First-principles data

We ran HSE on SrGe(BO3)2 (R-3) and found that its volume is 10.8 Å³ per atom.

When Ag2CdSnTe2Se2 (Fmm2) is calculated with r²SCAN+rVV10, the shear modulus is 12 GPa and the Young's modulus is 33 GPa.

When BaInSn (P63/mmc) is calculated with r²SCAN, the bulk modulus is 34 GPa.

When W3Sr2O10 (No. 12) is calculated with r²SCANh, the magnetic moment is 0.00 μB per atom.

When the (11-1) face of Mo2Hg2O7 (No. 2) is calculated with r²SCAN, the surface energy is 0.27 J/m².

We ran r²SCAN+rVV10 on BiErCl6 (No. 38) and found that its formation energy is -1.96 eV per atom.

We ran r²SCAN on CdMg3S4 (No. 215) and found that its formation energy is -1.44 eV per atom.

When MoV3O6 (No. 146) is calculated with r²SCAN+U+rVV10, the bulk modulus is 220 GPa.

When Pt4Fe5 (No. 139) is calculated with r²SCAN, the magnetic moment is 1.88 μB per atom.

We ran HSE on AlGaLi2Te4 (No. 82) and found that its calculated band gap is 2.51 eV.

When ZnAu5Sr (No. 119) is calculated with G0W0@r²SCAN, the lifetime of electrons at 2 eV by G0W0 is 10.0 fs, the inelastic mean free path of electrons at 2 eV by G0W0 is 9.1 nm, the inelastic mean free path of electrons at 5 eV by G0W0 is 1.62 nm, the lifetime of holes at 2 eV by G0W0 is 12.4 fs and the inelastic mean free path of holes at 2 eV by G0W0 is 5.2 nm.

When K2Mg2Si2O7 (P-31m) is calculated with r²SCAN, the lattice thermal conductivity in its best direction at 300 K by the Boltzmann equation in r2SCAN is 8.91 W/(m K).